First-principles data

The neutral O vacancy (V<sub>O</sub>) in BaNb<sub>3</sub>O<sub>6</sub> (Cm) (30 atoms per supercell) was studied in DFT-LDA, where its density of states N(E) averaged over approximately E<sub>F</sub> ± 0.4 eV equals 0.448 states/eV per atom.
P substituting for Se in ZrSnS2Se2 (P2/m) (25% P) was studied in PBE+D3(BJ) (remark: doubtful), where its density of states N(E) averaged over approximately E<sub>F</sub> ± 0.4 eV equals 0.351 states/eV per atom.
Within r2SCAN+rVV10, B2NAs (Pm) is found to have a density of states N(E) averaged over approximately E<sub>F</sub> ± 0.4 eV of 0.112 states/eV per atom.
Within DFT (PBE), a neutral Ru vacancy (site 1 of 2) in NbRu3O8 (Cmmm) (24-atom cell) is found to have a density of states N(E) averaged over approximately E<sub>F</sub> ± 0.4 eV of 0.565 states/eV per atom.
A neutral Ti vacancy in TiVRuC (P-3m1) (32-atom cell) was studied in DFT-LDA, where its density of states N(E) averaged over approximately E<sub>F</sub> ± 0.4 eV equals 0.710 states/eV per atom.
A P-for-C substitution (P<sub>C</sub>) in CNb<sub>2</sub>S MAX phase (substitution level 1/8) was studied in DFT (PBE), where its density of states N(E) averaged over approximately E<sub>F</sub> ± 0.4 eV equals 0.488 states/eV per atom.
PbPdSr<sub>4</sub> (Pmn2<sub>1</sub>) was studied in vdW-DF-cx, where its density of states N(E) averaged over approximately E<sub>F</sub> ± 0.4 eV equals 0.556 states/eV per atom.
Within DFT (PBE), TiPdGe (P31m) is found to have a density of states N(E) averaged over approximately E<sub>F</sub> ± 0.4 eV of 0.628 states/eV per atom.
Al substituting for Ge (site 1 of 2) in Ge2InSbTe5 (P3m1) (1 in 8) was studied in DFT-LDA, where its density of states N(E) averaged over approximately E<sub>F</sub> ± 0.4 eV equals 0.311 states/eV per atom.
Within optB88-vdW, Al3Ag (Pm-3m) is found to have a density of states N(E) averaged over approximately E<sub>F</sub> ± 0.4 eV of 0.372 states/eV per atom.
B<sub>2</sub>Nb<sub>3</sub> (P4/mbm) was studied in r2SCAN+rVV10, where its density of states N(E) averaged over approximately E<sub>F</sub> ± 0.4 eV equals 0.302 states/eV per atom.
ZrTa2Mo3C6 (P2/m) was studied in WC, where its density of states N(E) averaged over approximately E<sub>F</sub> ± 0.4 eV equals 0.412 states/eV per atom.
A neutral Ga vacancy in GaAlNAs (P3m1) (36-atom cell) was studied in DFT (PBE), where its density of states N(E) averaged over approximately E<sub>F</sub> ± 0.4 eV equals 0.177 states/eV per atom.
Within r2SCAN meta-GGA, cubic Laves phase Al<sub>2</sub>Y (remark: doubtful) is found to have a density of states N(E) averaged over approximately E<sub>F</sub> ± 0.4 eV of 0.452 states/eV per atom.
Hg (P6/mmm) was studied in DFT-LDA, where its density of states N(E) averaged over approximately E<sub>F</sub> ± 0.4 eV equals 0.256 states/eV per atom.
MoS<sub>4</sub>Ti (P-6m2) was studied in GFN1-xTB (tight binding) (remark: doubtful: it relaxed to a cell whose proportions differ from the given one's by over 8%), where its density of states N(E) averaged over approximately E<sub>F</sub> ± 0.4 eV equals 0.435 states/eV per atom.
Within vdW-DF-C09, a neutral interstitial O atom (O<sub>i</sub>) in BW (C2/c) (32 atoms per supercell) is found to have a density of states N(E) averaged over approximately E<sub>F</sub> ± 0.4 eV of 0.302 states/eV per atom.
BaPtSi (P2<sub>1</sub>3) was studied in DFT (PBE), where its density of states N(E) averaged over approximately E<sub>F</sub> ± 0.4 eV equals 0.282 states/eV per atom.
Within PBE+D3(BJ), a P-for-Se substitution (P<sub>Se</sub>) (site 2 of 3) in MoSSe<sub>3</sub>Ta (P3m1) (8.33% P substitution) is found to have a density of states N(E) averaged over approximately E<sub>F</sub> ± 0.4 eV of 0.389 states/eV per atom.
A N-for-H substitution (N<sub>H</sub>) in tetragonal H<sub>2</sub>Zr (substitution level 1/32) was studied in DFT-LDA, where its density of states N(E) averaged over approximately E<sub>F</sub> ± 0.4 eV equals 0.307 states/eV per atom.
A neutral Sc interstitial (Sc<sub>i</sub>) in antiperovskite CSc<sub>3</sub>Sn (35 atoms per supercell) was studied in DFT (PBEsol), where its density of states N(E) averaged over approximately E<sub>F</sub> ± 0.4 eV equals 0.564 states/eV per atom.
Within DFT-LDA, a Te-for-P substitution (Te<sub>P</sub>) in CuIMgP (Pmm2) (12.5% Te substitution) (remark: doubtful) is found to have a density of states N(E) averaged over approximately E<sub>F</sub> ± 0.4 eV of 0.342 states/eV per atom.
Fe2Co3PdNi2 (Pmmm) was studied in DFT (PBEsol), where its density of states N(E) averaged over approximately E<sub>F</sub> ± 0.4 eV equals 0.869 states/eV per atom, its spin polarisation near the Fermi level equals -43.18 % and its maximum site-projected spin moment equals 2.711 μB.
The neutral Ti vacancy (V<sub>Ti</sub>) (site 2 of 2) in CHf<sub>2</sub>N<sub>4</sub>Ti<sub>3</sub> (R-3m) (40 atoms per supercell) was studied in optB88-vdW, where its density of states N(E) averaged over approximately E<sub>F</sub> ± 0.4 eV equals 0.360 states/eV per atom.